We ran r²SCAN on Sr₂Hg₄AlInSi₂ (space group C2, no. 5) and found that its average distance from the Hg site to its first coordination shell is 2.817 Å.

When BaSr₃Hg₄In₄ (space group Pm, no. 6) is calculated with r²SCAN, the average distance from the Hg site to its first coordination shell is 3.007 Å.

When HgSe (space group C2/m, no. 12) is calculated with rVV10, the average distance from the Hg site to its first coordination shell is 2.765 Å.

When TlHgFCl2 (space group P21/m) is calculated with r2SCAN+rVV10, the average distance from the Hg site to its first coordination shell is 2.313 Å.